Simulation summary

Formula  System  Functional  IAO atomic charge on the departing O atom [e]
the transition state in the aqueous cleavage of the Nb-O bond of NbO(OH)2-ONbO(OH)2 (a cluster model of Nb2O5) by acid hydrolysis with H3O⁺  3 further explicit waters, etchant at 1 mol/L, hydrolysis; at this point: Nb-O breaks  ωB97M-V/SMD//B3LYP-D4  -0.64